Q: What does a mean-field microkinetic model on r2SCAN+rVV10//rev-vdW-DF2 (worse than guessing on published processes) give for thermal ALD of NiAl on Al/Ni-terminated NiAl(110) from Ni(tmeda)Cl2, then Al(CH3)2Cl, then H2 (doses: 10 Pa for 2 s then 100 Pa for 10 s then 100 Pa for 10 s, with 5 s purges, tmeda: tetramethylethylenediamine) (remark: this model missed its lab check; the model has no sink for the precursor's carbon, so any that stays limits growth; the precursor may be bound too weakly, as this method favours another spin; self-limited growth, off the film's composition, with solid C favoured; the amount may depend on the film's assumed reach)?
A: The net Al growth per cycle (400 °C) is 6.6 atoms/nm² and the net Ni growth per cycle (400 °C) is 2.6 atoms/nm².

Task: estimate the a mean-field microkinetic model on r2SCAN+rVV10//rev-vdW-DF2 (worse than guessing on published processes) result for the three-pulse thermal ALD process for IrAl with IrF6 first, Al(CH3)2Cl second and H2 third on Al- and Ir-co-terminated IrAl(110) (doses: 10 Pa for 2 s then 100 Pa for 10 s then 100 Pa for 10 s, with 5 s purges) (remark: this model missed its lab check; saturation is unsure, as dense layers rebuild the surface; self-limited growth, off the film's composition, with solid AlF3 favoured).
Answer: net Al growth per cycle (200 °C) 0.00 atoms/nm², net Ir growth per cycle (200 °C) 0.99 atoms/nm², net Al growth per cycle (300 °C) 0.00 atoms/nm² and net Ir growth per cycle (300 °C) 1.3 atoms/nm²